{"formula": "CaLaZn", "sg": "I4mm", "case": "+1.6% strain applied along the [100] axis", "xc": "MACE-MPA-0 (machine-learned potential)", "energy relative to the unstrained structure [meV/atom]": 1.054, "tension-positive uniaxial stress [GPa]": 0.677}